Simulation summary

[DFT (PBEsol)] Pd₂CuSn₄ (space group No. 166), pressure: 3 GPa (remark: without LO-TO splitting): highest zone-center phonon = 237 cm⁻¹
[DFT (PBEsol)] ordered Mg₁.₅Zn₀.₅SiS₄ (space group No. 166): formation energy = -0.9 eV per atom
[evGW@r2SCAN] stannite-type Cu₂CdSiTe₄, (110) plane strained biaxially by +1%: calculated band gap = 0.9 eV
[BLYP] 2H delafossite YCuO₂, (0001) plane strained biaxially by -0.5%: volume = 16 Å³ per atom
[DFT (r2SCAN)] MnCu₄In (space group No. 216), uniaxial strain ∥ [110]: +2% (remark: without LO-TO splitting): highest zone-center phonon = 326 cm⁻¹
[hybrid DFT (HSE06)] W₃Te₄ (space group No. 176), uniaxial strain ∥ [11̄00]: +3%: volume = 24 Å³ per atom
[SCAN] Hf₅Co₃ (space group No. 123) (remark: doubtful: it includes the strain energy of another functional's geometry): formation energy = -0.4 eV per atom
[DFT (r2SCAN)] In₂N (space group No. 166): lattice constant a = 3.404 Å, lattice constant c = 31.05 Å, density = 7.790 g/cm³, mean distance to the nearest neighbour = 2.384 Å